Simulation summary

methylated a-SiO2 (SiOCH model) with 2.8 Si-CH3 and 1.4 OH per nm², reaction [C5H9O2]* + Ru(tmm)(CO)3 → [C5H9O2]Ru(tmm)(CO)2* + CO (Ru(tmm)(CO)3 = tricarbonyl(trimethylenemethane)ruthenium) at a full inhibitor layer of pivalic acid (bound by tBuCOOH + OH* → C5H9O2* + H2O; 0.7 per nm²), in-plane cell area 1.45 nm², pressure of the gas 10 Pa
functional: transition-state theory on HSE06-D3(BJ)//r2SCAN+rVV10
remark: not checked against measurements; an unconfirmed saddle; one patch of a glass that a learned potential made; the slab may have a lower form; with estimated vibrations
log10(net TOF / s⁻¹) at 150 °C, without competing reactions: -19.8
log10(net TOF / s⁻¹) at 250 °C, without competing reactions: -16.2
log10(net TOF / s⁻¹) at 350 °C, without competing reactions: -13.6